At the N12 level, Cu5Sn in C2/m shows an energy of formation of -0.04 eV/atom. At the HSE level, SnIn5Sb3Te in P1 shows a calculated smallest direct gap of 0.227 eV. According to LDA, K2Pt3Se4 in Fmmm (remark: doubtful: it relaxed to a cell whose proportions differ from the given one's by over 8%) has a calculated smallest direct gap of 0.733 eV. According to r²SCAN, Sn5S2Te3 in Cm (biaxially strained by +2% in the (001) plane) has an energy relative to the unstrained cell of -3.190 meV/atom and a mean in-plane stress, positive in tension of 0.780 GPa. At the r²SCAN level, ZrBaSi2O7 in C2 shows a mean electron mass of 2.49 m_e. At the r²SCAN level, RhYSi in P4/nmm shows an elastic constant C33 of 128.8 GPa, an elastic constant C44 of 68.88 GPa, a Poisson's ratio (Hill average) of 0.247, a longitudinal speed of sound in a polycrystal of 5.590 km/s, a transverse speed of sound in a polycrystal of 3.242 km/s and an elastic Debye temperature of 403.0 K. At the BEEF-vdW level, Rh2Mn in C2/m (constrained to the MnPd2 lattice) shows a net moment of 1.20 μB/atom. According to HSE, Ca6SnS8 in Fm-3m has a volume of 24.3 Å³/atom.